Computed values

Calculations on the gas-phase dissociation Co(NMe2)2 → Co(NMe2) + NMe2 with B2GP-PLYP-D3(BJ)//ωB97X-D3(BJ) (remark: not checked against measurements; a ground state's spin is unsure) yield a 0 K bond dissociation energy of 3.18 eV.
Calculations on the reaction SiF(NH2)2(g) → Si(NH2)2(g) + F(g) with r2SCAN-D4//ωB97X-D3(BJ) (remark: not checked against measurements) yield a 0 K bond dissociation energy of 4.78 eV.